Crystal	System	Theory	Remark	Result
Mo-terminated A15 Mo3Al(001) / 8.2 O atoms per nm² / AlMo2-terminated A15 Mo3Al(001) junction	listed from the bottom up, close-packed rows parallel	DFT (r2SCAN)	an idealized interface; a lower structure may exist	mean net atomic charge of interlayer O (Bader analysis) -1.48 e; nearest-neighbour O–Al spacing (minimum) 1.77 Å; nearest-neighbour O–Mo spacing (minimum) 2.03 Å
FCC Cu(111)/HCP Ru(0001) heterointerface containing oxygen at an areal density of 14.9 atoms/nm²	listed from the bottom up, matched at 13:12 surface cells, strained by up to 1.4%, each crystal's close-packed rows turned from the last one's by 16°	DFT (r2SCAN)	an idealized interface	mean net atomic charge of interlayer O (Bader analysis) -0.96 e; nearest-neighbour O–Cu spacing (minimum) 1.90 Å; nearest-neighbour O–Ru spacing (minimum) 1.97 Å